According to r²SCAN, Si: the Si(001) surface with 1 N, 3 P and 2 H added, and 3 Si removed, structure 87fc09 has a total energy change from the initial state of -0.43 eV.